Formula; System; Method; Remark; non-dissociative adsorption energy (negative if bound) [eV]
amorphous SiO₂ with 4.1×10¹⁴ OH/cm²; "methoxo(methyl)bis(methylcyclopentadienyl)hafnium adsorbed on a full inhibitor layer of trimethoxy(propyl)silane (bound by Si(nPr)(OMe)3 + H* → SiC5H13O2* + CH4O; 2.8 per nm²), less one molecule per cell,, 1.45 nm² periodic slab model"; ωB97M-V//r2SCAN+rVV10; "not checked against measurements; one patch of a glass that a learned potential made; the slab has a lower form"; -1.03